HISS gives an O vacancy with added N near the interface of amorphous HfO2 on amorphous InGa3Zn2O8 (1.4 Å into the amorphous InGa3Zn2O8 from interface 1) (remark: one site in one model; one charge is only metastable; the glass itself may hold the carrier; includes a wider rearrangement of the stack; the same calculation in HSE06 missed its lab check) an E(+1/0) − E$_V$, with E$_V$ of amorphous InGa$_3$Zn$_2$O$_8$ of 3.86 eV.